Compound, Symmetry, System, Method, Remark, Result
"hydroxylated wurtzite ZnO(0001), with 5.6 bridging OH per nm²", -, "O atom (in C2H5O3Zn; bonded to O and Zn) of the adsorbed product of the step O-ZnEt* + O3 → O-Zn(OOOEt)* (earlier: ZnEt2 binds at O-H and loses Et as C2H6), coverage 0.92 per nm²", r²SCAN on r²SCAN+rVV10 geometries, the slab has an unscreened polarization field; the product may have lower forms, "Bader atomic charge q(O) in the electronic ground state -0.56 e; Bader charge on O in the core-hole state, including the charge of the hole -0.29 e; Bader electrons gained by the adsorbate upon core-hole creation (overestimates the charge transfer) 0.23"
β-Ga2O3, C2/m, "interstitial O next to interstitial O, charge 0, on the O site with 3 Ga at 1.84 to 1.94 Å", DFT (r2SCAN), -, "Bader partial charge q on one oxygen atom lying 3.5 Å from the defect center -1.30 e; average partial charge from Bader analysis of 2 oxygen atoms 3.6 Å away from the defect center -1.29 e; Bader partial charge q on one gallium atom lying 3.7 Å from the defect center 1.92 e; Ga QTAIM charge (single atom, 3.8 Å from the defect centre, lower-valued of 2 site types there) 1.92 e; Bader charge of one Ga atom 3.8 Å from the defect center (higher value of the 2 types at that distance) 1.99 e; Bader partial charge q on one gallium atom lying 3.9 Å from the defect center 1.99 e"
(-111)-oriented monoclinic HfO2 after surface hydroxylation (2.3 × 10¹⁴ terminal and 2.3 × 10¹⁴ bridging OH groups/cm²), -, "surface O atom (bonded to O and 3 Hf; 1.3 Å below the adsorbate-free surface's top heavy atom) beside reacted XeF2 (split into Xe (on Hf) and 2 × F (on Hf)), surface coverage 0.76 nm⁻²", r²SCAN on r²SCAN+rVV10 geometries, "other products may be lower; less sure, as electrons probably drifted into a level that the hole pulls down", "Bader charge on O in the core-hole state, including the charge of the hole -0.42 e"
α-quartz silica, #154, "Vac_{Si}–Zr_{Si} complex, charge 0, atom: O with 2 O at 1.44 to 1.48 Å and 1 Zr at 2.47 Å, part of the defect", DFT (r2SCAN), -, ground-state q_Bader(O) -0.13 e; shift in the QTAIM atomic charge of O from its value in the defect-free crystal 1.49 e